r2SCAN meta-GGA gives ZnBe2N2 (space group P42/nmc) a crystal density of 4.41 g cm⁻³, an E_hull (compound itself excluded from the hull) of 4 meV per atom and an atomization energy per atom of 4.55 eV/atom.

DFT (PBEsol) predicts that IrLiGe (space group P4/nmm) has a crystal density of 9.18 g cm⁻³ and a D(E_F) of 0.27 per eV per atom.

r2SCAN+rVV10 gives ScTh3Sb5 (space group P6_3/mcm) a crystal density of 9.12 g cm⁻³, an E_hull (compound itself excluded from the hull) of 61 meV per atom, an atomization energy per atom of 5.20 eV/atom and a D(E_F) of 0.73 per eV per atom.

r2SCAN+rVV10 gives Sn5Ge2As2Te10 (space group R-3m) a crystal density of 6.44 g cm⁻³, an atomization energy per atom of 3.11 eV/atom and a D(E_F) of 0.05 per eV per atom.

DFT (PBE) gives PtRb2S2 (space group Immm) a crystal density of 5.24 g cm⁻³, an E_hull (compound itself excluded from the hull) of -74 meV per atom and an atomization energy per atom of 3.56 eV/atom.

r2SCAN+U predicts that TiCr2Li3O6 (space group C2/m) has a crystal density of 4.15 g cm⁻³ and an E_hull (compound itself excluded from the hull) of 26 meV per atom.

DFT (PBE) gives Sc3Ni2Si3 (space group Cmcm) a crystal density of 4.42 g cm⁻³, an E_hull (compound itself excluded from the hull) of -1 meV per atom, an atomization energy per atom of 5.33 eV/atom and a D(E_F) of 0.39 per eV per atom.

r2SCAN+D4 predicts that C2O2N2S2 (space group P2_12_12) has a crystal density of 1.66 g cm⁻³ and an E_hull (compound itself excluded from the hull) of 373 meV per atom.